First-principles data

formula, functional, remark, result
β-Ca, DFT (PBEsol), not checked against measurements; the lattice has imaginary phonons at 295 K in one or more functionals, "resistivity–mean free path product, constant-λ approximation 15.4 ×10⁻¹⁶ Ω m²"
gas-phase reaction MoOF3 → MoOF2 + F, r²SCAN-D4//PBE0-D3(BJ), -, 298 K enthalpy of reaction 471.1 kJ mol⁻¹